Computed values

Crystal  Space group  System  Functional  Remark  V/N [Å^3/atom]
ZrP2O6F2  #164  under biaxial strain of +3% in the (0001) plane  r2SCAN+D3(BJ)  doubtful  13
ordered In0.5Al0.5BP2  #25  10 GPa  DFT (PBEsol)  -  15
ordered Cd0.25Zn0.75Se0.25Te0.75  #38  -  DFT (PBEsol)  -  28
ordered Hf0.5Ti0.5B2  #191  -  DFT-LDA  -  9